Calculated properties

PbZn(SO4)2 (R-3, no. 148); r2SCAN; electrons per atom (filled shells, Pb 6s): 2.0; band centre from the valence band top (filled shells, Pb 6s): -5.18 eV; electrons per atom (filled shells, Pb 6p): 0.8; band centre from the valence band top (filled shells, Pb 6p): -3.59 eV; electrons per atom (filled shells, Zn 3d): 10; band centre from the valence band top (filled shells, Zn 3d): -3.64 eV
La2Zn3Al5 (P-4m2, no. 115); r2SCAN; volume: 20.2 Å³ per atom